amorphous InGaZnO4, Zn atom (bonded to 4 O; 2.28 Å from the defect) at interstitial H (charge -1; as a hydroxyl; nearest metals Zn at 2.3 Å, Ga at 2.3 Å, In at 2.6 Å, Ga at 2.7 Å and Ga at 3.2 Å) | LAK on r²SCAN geometries (remark: such values missed their lab check; a learned potential made the glass; it may ionize in a larger cell; metals trap two of the electrons, and in HSE06 such forms are almost never as stable as charge +1; includes a lasting rearrangement of the glass) | nuclear quadrupole coupling constant C_Q of ⁶⁷Zn: -27.5 MHz
amorphous In-Ga-Zn oxide (In:Ga:Zn = 1:1:4), Zn atom (bonded to 4 O; 2.43 Å from the defect) at interstitial H (charge -1; as H on metal; nearest metals Zn at 1.7 Å, Zn at 1.8 Å, Zn at 2.4 Å, Zn at 2.6 Å and Zn at 2.6 Å) | LAK on r²SCAN geometries (remark: such values missed their lab check; a learned potential made the glass; usually not the lowest form at this charge; the sign means little, as η is near 1) | nuclear quadrupole coupling constant C_Q of ⁶⁷Zn: 15.9 MHz
amorphous In-Ga-Zn oxide (In:Ga:Zn = 1:3:6), Zn atom (bonded to 5 O; 3.74 Å from the defect) at interstitial H (charge -1; as a hydroxyl; nearest metals Zn at 2.4 Å, Zn at 2.4 Å, Zn at 2.6 Å, Ga at 2.7 Å and Ga at 2.8 Å) | HSE06 on r²SCAN geometries (remark: such values missed their lab check; a learned potential made the glass; metals trap two of the electrons, and in HSE06 such forms are almost never as stable as charge +1; includes a lasting rearrangement of the glass) | nuclear quadrupole coupling constant C_Q of ⁶⁷Zn: 11.2 MHz
amorphous oxide of In and Zn in the atomic ratio 1:3, Zn atom (bonded to 4 O at 1.91 to 2.07 Å), pristine, quenched model 1 | HSE06 on r²SCAN geometries (remark: such values missed their lab check; a learned potential made the glass) | nuclear quadrupole coupling constant C_Q of ⁶⁷Zn: 17.3 MHz
amorphous In-Ga-Zn oxide (In:Ga:Zn = 5:1:6), Zn atom (bonded to 4 O; 2.85 Å from the defect) at an O vacancy holding one H (charge +1; as H on metal; the missing O was bonded to 1 In, 1 Ga and 1 Zn; nearest metals Ga at 1.8 Å, In at 2.0 Å, Zn at 2.8 Å, In at 3.4 Å and Zn at 3.7 Å) | r²SCAN (remark: such values missed their lab check; a learned potential made the glass) | nuclear quadrupole coupling constant C_Q of ⁶⁷Zn: 25.6 MHz | asymmetry parameter of the nuclear quadrupole interaction: 0.78
amorphous indium gallium zinc oxide with an atomic ratio of In:Ga:Zn = 3:1:2, Zn atom (bonded to 4 O at 1.96 to 2.08 Å), pristine, quenched model 3 | r²SCAN (remark: such values missed their lab check; a learned potential made the glass) | nuclear quadrupole coupling constant C_Q of ⁶⁷Zn: 16.3 MHz | asymmetry parameter of the nuclear quadrupole interaction: 0.64